| compound | space group | case | functional | surface energy per unit area [J m-2] |
|---|---|---|---|---|
| WVNb₂C₃ | R3m | (112̄0) facet, slab thickness = 6.1 Å | r²SCAN | 2.95 |
| Co4Ni3 | Immm | (110) surface, 4.0 Å film | r²SCAN | 2.22 |
| AcOCl | P4/nmm | (100) surface, 6.3 Å film | r²SCAN | 0.83 |
| InAuSb | F4̄3m | (110) facet, slab thickness = 11.8 Å | r²SCAN | 0.38 |